Sn₆CuPd₅ (space group P3̄m1); LDA; calculated electronic band gap: 0.00 eV
SnCs₂As₂ (space group Ibam); HSE06@PBE; calculated electronic band gap: 1.49 eV